BaNiO3-type barium zirconium selenide, electrons
functional: r2SCAN with spin–orbit coupling
remark: The undoped crystal's own electrons and holes change the coefficient by 10 μV/K or more up to 10¹⁹ per cm³ at 300 K, up to 10²⁰ at 600 K and up to 10²⁰ at 900 K, and the second set's often at heavier doping and lower temperature too. Those values, of which some even have their sign reversed, hang on the gap, and on giving electrons and holes the same relaxation time. r2SCAN can close a real gap. HSE06 gives these bands a gap of 0.02 eV
largest ratio of power factor to scattering time at 300 K with a thermopower of at least 100 μV/K in magnitude: 6.3 ×10¹⁰ W/(m K² s)